Simulation summary

| Formula | Space group | System | Functional | Remark | Lattice thermal conductivity reduction at room temperature [%] | 1/κ_defective − 1/κ_pristine at room temperature [m K/kW] |
|---|---|---|---|---|---|---|
| zinc-blende gallium monoarsenide | F-43m | erbium substitutional on gallium (Er_Ga), neutral defects at 1e20 cm⁻³ | PBEsol (partly with r²SCAN force constants) + T-matrix and Boltzmann transport | the same calculation in r2SCAN missed its lab check; from a small supercell, whose images affect the defect strongly | 53 | 32 |